amorphous SiO2 (4.1 OH/nm²), etch step (*O)2SiF2 + HCl(g) → (*O)SiClF2 + *OH (HCl breaking the Si-O back bond; once the site has reacted with 1 HF), initial bond lengths at one Si site: Si–F 1.57 and 1.57 Å, Si–O 1.61 and 1.61 Å, cell area 1.45 nm² by r2SCAN+rVV10 (remark: this method missed its lab check on barriers; one patch of a glass that a learned potential made; one site of one small amorphous model; the surface is metastable, as it has a lower form) => barrier height measured from the adsorbed state 1.36 eV, TS energy relative to separated reactants 0.84 eV, reverse reaction barrier 0.87 eV
otherwise H-terminated Si(001)-(2×1) with rebonded SB steps, reaction Sb(CH3)3(g) → Sb(CH3)2* + CH3* (dissociative adsorption) at two neighbouring rebonded atoms at a step's foot (bare Si and bare Si), in-plane supercell area 4.73 nm² by HSE06-D3(BJ)//r2SCAN+rVV10 (remark: r2SCAN+rVV10 missed its lab check on barriers) => ΔE‡ (from the adsorbed state) 1.46 eV, transition state energy with respect to the isolated reactants -0.32 eV, Ea,rev 3.02 eV